Crystal	Space group	System	Functional	Remark	Result
hexagonal AlCOY(11-20) slab	P63mc, #186	d_slab = 8.6 Å	DFT-LDA	doubtful: it includes the strain energy of another functional's geometry	E_surf 1.92 J/m²
rhombohedral AuGaS2	R-3m, #166	-	optPBE-vdW	-	orientationally averaged effective hole mass (harmonic average) 0.576 m₀